Simulation summary

reaction Rh(EtCp)(cod)* → Rh(cyclo[CH2CH2CHCHCH2CHCHCH])(EtCp)* + H* on Rh(211), cod: 1,5-cyclooctadiene by rev-vdW-DF2 (remark: this method puts whole depositions too far uphill) → ΔEr (each adsorbed species calculated separately) -1.03 eV
SiClOCH(CH3)2(ads) → CH3CH(CH3)O(ads) + SiCl(ads) on C49-TiSi2(021) (Si termination, a < c < b) by optB88-vdW//rev-vdW-DF2 (remark: not checked against measurements) → ΔEr (each adsorbed species calculated separately) -0.59 eV
Al(CH3)F2(ads) → Al(CH3)F(ads) + F(ads) on the Mo(110) surface by r²SCAN+rVV10//rev-vdW-DF2 (remark: this method puts whole depositions too far uphill) → ΔEr (each adsorbed species calculated separately) 0.49 eV
the reaction AlH2(Me-amd)* → AlH(Me-amd)* + H* on Ir(111), Me-amd: N,N'-dimethylacetamidinate by r²SCAN+rVV10//rev-vdW-DF2 (remark: this method puts whole depositions too far uphill; a bond is so stretched that an adsorbate may be little more than its pieces) → ΔEr (each adsorbed species calculated separately) 0.01 eV
CH3CHNCH3(ads) → CH3CNCH3(ads) + H(ads) on the Ru(10-11) surface by rev-vdW-DF2 (remark: not checked against measurements) → ΔEr (each adsorbed species calculated separately) -0.64 eV
the reaction Si2H6* → 2 SiH3* on Si-terminated NiSi2(111) precovered with 3.3 acac per nm², 1.54 nm² cell, acac: acetylacetonate by optB88-vdW//rev-vdW-DF2 (remark: not checked against measurements) → ΔEr (each adsorbed species calculated separately) -0.62 eV
CH3NH2* → CH3* + NH2* on N/Ti-terminated TiN(100) by r²SCAN+rVV10//rev-vdW-DF2 (remark: not checked against measurements) → ΔEr (each adsorbed species calculated separately) -0.01 eV
Si(100)-(2×1) passivated with one F per dimer atom (two per dimer), etch step (*Ge)2SiF2 → the surface without it + SiF2(g) (SiF2 leaving; once the site has reacted with 1 F2; Ge in place of two of the site's Si neighbours), 1.18 nm² cell by HSE06-D3(BJ)//r²SCAN+rVV10 (remark: not checked against measurements) → E_rxn to the adsorbed product state 2.41 eV
amorphous SiO2 with 4.1 OH per nm², reaction [C2F3O2]* + Hf(NMe2)4 → NMe2* + [C2F3O2]Hf(NMe2)3 (Hf(NMe2)4 = tetrakis(dimethylamido)hafnium) at a full inhibitor layer of CF3COOH (bound by CF3COOH + OH* → C2O2F3* + H2O; 3.4 per nm²), less one molecule per cell,, 1.45 nm² cell by rev-vdW-DF2//r²SCAN+rVV10 (remark: not checked against measurements; one patch of a glass that a learned potential made; the separated products may be too high; the slab has a lower form) → reaction energy between isolated reactants and isolated products -0.83 eV
the reaction CNH2* → NH2* + C* on Co(0001) by r²SCAN+rVV10//rev-vdW-DF2 (remark: not checked against measurements) → ΔEr (each adsorbed species calculated separately) 0.51 eV
the reaction CuCl* → Cu* + Cl* on Cu(111) by rev-vdW-DF2 (remark: this method puts whole depositions too far uphill) → ΔEr (each adsorbed species calculated separately) 0.05 eV
otherwise Cl-covered Si(001)-2×1, reaction GeCl2(g) → GeCl2* (addition to dangling bonds; the Ge atom bridges the two sites) at the two atoms of one dimer (bare Ge and bare Ge), 2.36 nm² cell by r²SCAN+rVV10 (remark: not checked against measurements) → energy of the product relative to the separated reactants -1.29 eV
Ta(NH2)Br3* dissociation into TaBr3* + NH2* on the nitrogen-terminated (10-11) surface of ε-TaN by r²SCAN+rVV10//rev-vdW-DF2 (remark: this method puts whole depositions too far uphill) → ΔEr (each adsorbed species calculated separately) -0.57 eV
surface step RuO3(OH)(ads) → RuO4(ads) + H(ads) on CsCl-structured RuSi(110) with mixed Ru/Si termination by optB88-vdW//rev-vdW-DF2 (remark: this method puts whole depositions too far uphill) → ΔEr (each adsorbed species calculated separately) 0.45 eV
CH3C(CH2)CH3* → CH3C(CH2)CH2* + H* on Al/Rh-terminated RhAl(110) by r²SCAN+rVV10//rev-vdW-DF2 (remark: not checked against measurements) → ΔEr (each adsorbed species calculated separately) -0.16 eV
W(110) at a terrace loading of 5.3 Cl/nm², etch step *WCl4 + *Cl → WCl5(g) (the W is an adatom, and takes Cl from the terrace), 1.13 nm² cell by r²SCAN+rVV10 (remark: not checked against measurements) → E_rxn to the adsorbed product state 0.44 eV
the reaction TiCpCl3* + AlCl3* → TiCpCl2* + AlCl4* on Al-terminated Al3Ti(110) by rev-vdW-DF2 (remark: this method puts whole depositions too far uphill) → ΔEr (each adsorbed species calculated separately) -0.55 eV
a-HfO2 slab with 6.7 surface OH per nm², reaction O-H* + Hf(MeCp)2Me(OMe) → O-Hf(MeCp)2Me* + MeOH (Hf(MeCp)2Me(OMe) = methoxo(methyl)bis(methylcyclopentadienyl)hafnium) at a full inhibitor layer of acetylacetone (enol) (bound by Hacac + OH* → C5H7O2* + H2O; 3.3 per nm²), less one molecule per cell,, 1.19 nm² cell by r²SCAN+rVV10 (remark: not checked against measurements; a surface atom is drawn up, over an unknown barrier; one patch of a glass that a learned potential made) → reaction energy between isolated reactants and isolated products 0.61 eV
non-crystalline Si3N4 with 4.3 surface NH2 and 4.3 surface NH per square nanometer, reaction N-H* + CoCp2 → N-Co(C5H5)* + CpH (CoCp2 = bis(cyclopentadienyl)cobalt), 1.16 nm² cell by HSE06-D3(BJ)//r²SCAN+rVV10 (remark: not checked against measurements; its edge-sharing tetrahedra may be unusually reactive; one patch of a glass that a learned potential made; the slab has a lower form) → ΔE, separated reactants → adsorbed products -0.13 eV, reaction energy from the separated reactants to the separated products, with the surface annealed 0.51 eV
the reaction MoF5* + H* → MoF4* + HF* on Si-terminated tetragonal MoSi2(112) by RPBE//rev-vdW-DF2 (remark: this method puts whole depositions too far uphill) → ΔEr (each adsorbed species calculated separately) 0.84 eV
the reaction MoO(NH)Cl2* → MoONCl2* + H* on Mo/N-terminated β-Mo2N(001) by rev-vdW-DF2 (remark: this method puts whole depositions too far uphill) → ΔEr (each adsorbed species calculated separately) 0.10 eV
reaction Ni(iPr-dad)2* → Ni(iPr-dad)* + iPr-dad* on Ni/Si-terminated NiSi(111), iPr-dad: 1,4-diisopropyl-1,4-diazabutadiene by r²SCAN+rVV10//rev-vdW-DF2 (remark: this method puts whole depositions too far uphill; the surface itself rearranges) → ΔEr (each adsorbed species calculated separately) -4.84 eV
a-Al2O3 slab with 7.2 surface OH per nm², reaction Ti(NMe2)4 → TiC8H24N4(H)* (in which the surface's O-H bond parts, with what it took from the surface in brackets; Ti(NMe2)4 = tetrakis(dimethylamido)titanium), 1.11 nm² cell by HSE06-D3(BJ)//r²SCAN+rVV10 (remark: not checked against measurements; one patch of a glass that a learned potential made; the slab has a lower form) → ΔE, separated reactants → adsorbed products -2.11 eV
SiCl3OC(CH3)(CHC(CH3)(O))(ads) → SiCl2OC(CH3)(CHC(CH3)(O))(ads) + Cl(ads) on CoSi2(111) (Si-terminated) by r²SCAN+rVV10//rev-vdW-DF2 (remark: not checked against measurements; a lower, chelated state may have been missed) → ΔEr (each adsorbed species calculated separately) -1.03 eV
BSG oxide with a 4:15 B-to-Si atomic ratio (simulation cell Si30B8O72), reaction B-O + HF → B-F + H-O of one molecule with one B-O bond, lowest found in a search over such bonds by r²SCAN on r²SCAN+rVV10 geometries (remark: the same calculation in r2SCAN+rVV10 missed its lab check on reaction energies; the glass is a bond-switching model) → ΔE_rxn (vs. free molecule + empty glass, negative = favourable) -0.91 eV
the reaction AlH2(EtCp)* → AlH2* + (EtCp)* on Al/Ir-terminated IrAl(110) by optB88-vdW//rev-vdW-DF2 (remark: this method puts whole depositions too far uphill; a bond is so stretched that an adsorbate may be little more than its pieces; a pose with a barely broken bond is lower) → ΔEr (each adsorbed species calculated separately) -0.52 eV